Simulation summary

formula, space group, system, method, remark, result
the reaction Ru(hfac)2(CO)2* + O* → Ru(CF3C(O)CC(CF3)O)(hfac)(CO)2* + OH* on Ru(0001) precovered with 5.0 O per nm², -, "1.59 nm² cell, hfac: hexafluoroacetylacetonate", optB88-vdW//rev-vdW-DF2, the same calculation in rev-vdW-DF2 missed its lab check on clean surfaces' barriers; the clean surface's cell may differ in width, "transition-state destabilization relative to the clean surface, both energies referenced to the gas (positive = less stable) 1.25 eV"
monoclinic HfO2, P21/c, "S on O's site next to W on Hf's site, charge 0, spin 1, on the O site with 3 Hf at a mean 2.08 Å, about C1 symmetry, nucleus: Hf with 6 O at 2.03 to 2.34 Å and 1 S at 2.39 Å, 4.4 Å from the atom with the most spin", r²SCAN on HSE06 geometries, hardly checked against measurements for such a metal; the isotropic part lacks core polarization, isotropic hyperfine coupling constant of ¹⁷⁷Hf 11.6 MHz; axial part (A∥ − A_iso)/2 of the ¹⁷⁷Hf hyperfine tensor 0.83 MHz
"diamond(100)-(2×1), with one H on each dimer atom, after adsorbing 4.0 HCl per nm²", -, 1.01 nm² cell, r²SCAN+rVV10, "a rebuilt layer, which a real surface needn't reach", "initial mean Bader charge of surface C later bonded to 1 added H 0.01 e; mean Bader charge of surface C bonded to 1 added H, after modification 0.03 e; average backbond length to C before the modification for surface C bound to 1 of the added H (intact backbonds only) 1.538 Å; mean interatomic distance along intact C–C back bonds in the modified surface, for surface C binding 1 added H 1.529 Å"
an extra Co atom in silicon-rich hydrogenated amorphous silicon nitride (SiN:H) with 13% H, -, "charge 0, mean over cells", r²SCAN, not checked against measurements; the glass is a bond-switching model; charge or spin leaves the guest in some cells; an electronic state is unsure; a lower path may be missing, "effective migration barrier over 10 Å, measured from the lowest site 2.46 eV"